DFT results

| Compound | Space group | Method | Remark | net magnetic moment μ [μ_B/atom] |
|---|---|---|---|---|
| chalcopyrite LiInTe2 | - | HSEsol | - | 0.00 |
| ordered InBr0.5Cl0.5 | Amm2 | HSEsol | - | 0.00 |
| CsAlTeS | Cc | HSEsol | - | 0.00 |
| NiCo3S4 | C2 | r²SCAN | - | 0.12 |
| SnSe | P63mc | rev-vdW-DF2 | - | 0.00 |
| Ca(ClO4)2 | C2/m | r²SCAN | - | 0.00 |
| orthorhombic Ca2Si | - | r2SCAN+rVV10 | - | 0.00 |
| Li2SiO3 | C2/m | r²SCAN | - | 0.00 |
| TmYb2NbO6 | P21/c | PBE | 4f moments left out | 0.00 |
| ScHfNi2 | Fm-3m | r²SCAN | - | 0.00 |
| Si2NCl7 | P1 | r2SCAN+D4 | - | 0.00 |
| CaPtGe | P213 | r²SCAN | - | 0.00 |
| RbBa2IO6 | Fm-3m | r²SCAN | - | 0.00 |
| CrI2 | P312 | r2SCAN+rVV10 | - | 1.33 |
| RbInSn2Te6 | P1 | r²SCAN | - | 0.00 |
| CsCa4Bi3 | P4/mmm | r2SCAN+rVV10 | - | 0.00 |
| Ti2Ta5Ga3C4 | R-3m | r²SCAN | - | 0.00 |
| MnSb2 | I4/mcm | r²SCAN | - | 0.00 |
| Ba4Bi3 | I-43d | r2SCAN+rVV10 | - | 0.00 |
| MgZn2BeTe4 | I-4 | r2SCAN+rVV10 | - | 0.00 |
| Tl2SeO4 | P-3m1 | r2SCAN+rVV10 | - | 0.00 |
| ReNiIr | Ama2 | r²SCAN | - | 0.00 |
| Na2ZnSiS4 | Pna21 | HSEsol | - | 0.00 |
| Cs3TaTe4 | P-421c | r²SCAN | - | 0.00 |
| CsCrBr2Cl | C2221 | r2SCAN+rVV10 | - | 0.00 |
| VOBr2 | Imm2 | r2SCAN+U+rVV10 | the magnetic order is undecided | 0.25 |
| Mn2RhAu | I4/mmm | r²SCAN | - | 0.00 |
| elpasolite Cs2NaScF6 | - | HSE06 | - | 0.00 |
| Mn2Fe2O5 | Cmcm | r2SCAN+U | - | 0.00 |
| NaGd2O2F3 | R3m | PBE | - | 0.00 |
| Cu2NiF6 | P21/c | r2SCAN+U | - | 0.00 |
| AlAs | - | r2SCAN+rVV10 | - | 0.00 |